{"compound": "baddeleyite-type hafnium(IV) oxide", "system": "P replacing Hf (P(Hf)), spin state with total moment 0 μB for defect charge +1 and 1 μB for defect charge 0, metastable form of the defect at charge 0", "method": "r2SCAN + one-dimensional multiphonon theory with HSE06 coupling", "remark": "one charge is never the lowest (negative U); from an extrapolated curve; near or past the s-wave limit, so it only shows fast capture; such values missed their lab check badly, and real capture can be far faster", "σ_n (direct multiphonon, 300 K, q = +1) [cm²]": 3.8e-15}